Calculated properties

SCAN predicts that Bi₂SiN₂O₂ [P3̄m1, #164] has a theoretical E_gap of 1.24 eV.

DFT (r2SCAN) predicts that MgGaF₅ [C2/c, #15] (-3.6% biaxial strain in the (100) plane) has a theoretical E_gap of 6.61 eV.

hybrid DFT (HSE06) gives VGaSe2 [R-3m] a theoretical E_gap of 0.00 eV.

TPSSh predicts that beta-O [R-3m] has a theoretical E_gap of 3.30 eV.

MVS predicts that Fe5Sn [Cmmm] has a theoretical E_gap of 0.00 eV.

HSE06+D3 gives C₃H₉BrSn [P2₁/m, #11] a theoretical E_gap of 5.69 eV.

DFT (r2SCAN) gives Hg₃S₂Se [P6₃mc, #186] (+1% biaxial strain in the (0001) plane) a theoretical E_gap of 0.00 eV.

HSEsol gives ordered W₀.₇₅Mo₀.₂₅S₁.₇₅Te₀.₂₅ [P3m1, #156] a theoretical E_gap of 0.74 eV.

PBEsol0 gives ordered Bi₂Te₂Se₀.₅S₀.₅ [P2/m, #10] (-0.75% uniaxial strain along [010]) a theoretical E_gap of 1.39 eV.

r²SCAN+D3(BJ) predicts that C₁₂H₄Br₄O₂ [P2₁/c, #14] (at 2 GPa) has a theoretical E_gap of 0.93 eV.

QSGW predicts that Sr2ZrPbO6 [R3] has a theoretical E_gap of 5.31 eV.

hybrid DFT (HSE06) predicts that TaMnAu6 [C2/m] has a theoretical E_gap of 0.00 eV.